## bilayer of GaSe-type Ga2SSe (S-Ga-Ga-Se from the bottom) on HfS2 in AbC CbbC stacking, stacking sequence read from the bottom up, capital letters denote anions, lattice-matched by strain
HSE06-D3(BJ) on r2SCAN+rVV10 geometries results
remark: not checked against measurements; sensitive to the layer spacing, which this method didn't relax
energy relative to AbC AccA stacking: 99.92 meV per unit cell